Simulation summary

crystal, case, theory, remark, result
the reaction (CH3)3CN* → CH3C(CH2)(CH3)N* + H* on Mo(321), -, r2SCAN+rVV10//rev-vdW-DF2, not checked against measurements, reaction energy (each species adsorbed separately) -0.79 eV
amorphous ZrO₂ film on amorphous Al₂O₃, O atom (bonded to 1 Al at 1.88 Å and 2 Zr at 2.05 to 2.14 Å; 2.8 Å from the defect's centre; 1.7 Å into the amorphous ZrO2 from the interface) at an O vacancy (charge +2; 3.1 Å into the amorphous ZrO2 from the interface) in a stack, r2SCAN ΔSCF on HSE06 geometries, atoms' shifts narrowly missed their lab check; one small model of the interface; includes a wider rearrangement of the stack, core-level O 1s binding-energy shift (relative to the same atom without the defect) 0.77 eV
"Gd–Ce co-doped polar o-phase HfO₂ (Pca2_1) with Gd on 6.25% and Ce on 3.12% of cation sites, compensated by vacancies on 1.56% of O sites", "unstressed, one Hf₂₉Gd₂CeO₆₃ special quasi-random structure, single-domain, long axis labelled 1, positive 3 along the polarization relative to the fluorite parent phase", r2SCAN+rVV10, -, clamped-ion piezoelectric constant e33 0.56 C/m²; internal-strain part of the piezoelectric constant e33 -1.92 C/m²; clamped-ion elastic constant C33 436 GPa
"XeF₂ adsorption complex on OH-covered amorphous HfO₂, with 6.7 OH groups/nm²", 0.84 intact molecules per nm², r2SCAN+rVV10, "one small patch, and a learned potential made the glass; at best metastable, as a reacted form is lower in r2SCAN+rVV10", net Bader charge on the adsorbate -0.03 e; vacuum level shift on adsorption -0.20 eV
3C-silicon carbide, "O dopant on a C site, energetically preferred configuration in each charge state", HSE06 hybrid DFT, not checked against measurements, "change in formation energy at a hydrostatic volume change of -1.5% (charge +2, Fermi level at the valence band top) -34 meV; change in formation energy at a hydrostatic volume change of +1.5% (charge +2, Fermi level at the valence band top) 32 meV; change in formation energy at -2% biaxial strain in the (001) plane in the most favourable orientation (charge +2, Fermi level at the valence band top) 97 meV; change in formation energy at +2% biaxial strain in the (001) plane in the most favourable orientation (charge +2, Fermi level at the valence band top) 340 meV; change in formation energy at -1% strain under uniaxial stress along [110] in the most favourable orientation (charge +2, Fermi level at the valence band top) 120 meV; change in formation energy at +1% strain under uniaxial stress along [110] in the most favourable orientation (charge +2, Fermi level at the valence band top) 91 meV"
Ti(0001) with one top-layer Ti atom replaced by W, -, BEEF-vdW on rescaled rev-vdW-DF2 geometries, "the same calculation in rev-vdW-DF2 missed its lab check on pure metals; magnetic, but relaxed without spin; reference state: magnetic, but relaxed without spin", "segregation energy (from the like site 4.5 Å deep, negative if this site is favored) -0.04 eV"
"NiSi(010) (clean surface, Pnma indexing, b = shortest axis)", "surface Si atom (bonded to 4 Ni and Si, and to O of the adsorbate; 0.1 Å above the adsorbate-free surface's top heavy atom; one of 2 alike) beside reacted EtCOOH (split into C3H5O (on Ni and Si) and OH (on Si)), areal coverage of 0.89 per square nanometer", r2SCAN on r2SCAN+rVV10 geometries, "the thin slab distorts; the surface is metastable, as it has a lower form; other products may be lower", "Bader charge of Si (ground state) 1.23 e; Bader charge of Si (with the core hole, counting its charge) 0.54 e"
SiCH₃(a) + H(a) → CH₄(a) + Si(a) on Cu(111), -, harmonic transition-state theory on rev-vdW-DF2, "this method missed its lab check on barriers; only an estimate, as no saddle converged", "log10 of the forward rate constant in s⁻¹ (200 °C, per site at unit coverages) -8.4; log10 of the forward rate constant in s⁻¹ (300 °C, per site at unit coverages) -4.7; log10 of the forward rate constant in s⁻¹ (400 °C, per site at unit coverages) -2.1; log10 of the backward rate constant in s⁻¹ (300 °C, per site at unit coverages) -2.9"
SiH₂F₂ adsorbed on the W(110) surface, -, rev-vdW-DF2, -, shortest bond from adsorbate Si to surface W 2.56 Å; shortest bond from adsorbate H to surface W 1.82 Å; F-Si bond length within the adsorbate 1.62 Å; Si-H bond length within the adsorbate 1.74 Å
2H-phase MoTe₂ (P63/mmc) with 12.5% substitution of Nb for Mo (dopant density 1.6×10²¹ cm⁻³), "bulk layered structure, periodically repeated neutral impurities, r2SCAN+rVV10 lattice of the pure host, spin-orbit coupling not included", LAK on r2SCAN+rVV10 geometries, the same calculation in HSE06 missed its lab check; the band is ill-defined at some k-points; the sampled k-points may miss some valleys, optical effective mass of the holes 1.52 m_e; unscreened plasma energy 1.21 eV
gas-phase dissociative ionization e⁻ + GeH2(NMe2)2 → GeH(NMe2)2 + H⁺ + 2 e⁻, -, B2GP-PLYP-D3(BJ)//ωB97X-D3(BJ), not checked against measurements, thermochemical threshold energy at 0 K 16.93 eV
F on O's site in amorphous Ga-Zn oxide (Ga:Zn = 1:5), "at an O site originally bonded to Ga at 1.82 Å, Ga at 1.84 Å, Zn at 1.98 Å, Fermi level at the conduction band minimum, against ½F2 and ½O2", HSE06 hybrid DFT, "a learned potential made the glass; not checked against measurements; one site in one model; the ion has left its site, so it's more like an interstitial near a neutral vacancy", formation energy (charge -1) 0.09 eV
gas-phase dissociation SiCl2(NHMe2) → SiCl2 + HNMe2, -, ωB97M-V//ωB97X-D3(BJ), not checked against measurements, bond dissociation energy at 0 K 1.17 eV
amorphous In-Ga-Zn oxide (In:Ga:Zn = 4:1:1), "O atom (bonded to 3 In at 2.09 to 2.16 Å), defect-free, quenched sample 1", r2SCAN meta-GGA, such values missed their lab check; a learned potential made the glass, quadrupole coupling C_Q of ¹⁷O 2.69 MHz; field-gradient asymmetry η 0.52
amorphous In-Ga-Zn oxide (In:Ga:Zn = 1:2:1), "In atom (bonded to 5 O; 3.90 Å from the defect) at an O vacancy holding one H (charge +1; as H on metal; the missing O was bonded to 3 In and 1 Ga; nearest metals In at 1.9 Å, In at 2.5 Å, In at 2.6 Å, Ga at 2.7 Å and Zn at 3.0 Å)", r2SCAN meta-GGA, "not checked against measurements; a learned potential made the glass; includes a lasting rearrangement of the glass; without the cell's charged background, about 0.2 eV higher per unit of positive charge; with the core hole its sign may differ", initial-state In 1s binding-energy shift (relative to its element's mean in the defect-free film) -0.23 eV; initial-state In 1s binding-energy shift (relative to the same atom without the defect) -0.17 eV
O adatom on H-terminated Ge(100)-(2×1) (one H per dimer atom), "coverage 0.78 per nm², reacted: OH (with H from the surface, on Ge)", r2SCAN+rVV10, not checked against measurements; other products may be lower, reactive adsorption energy from the gas (negative if exothermic) -5.34 eV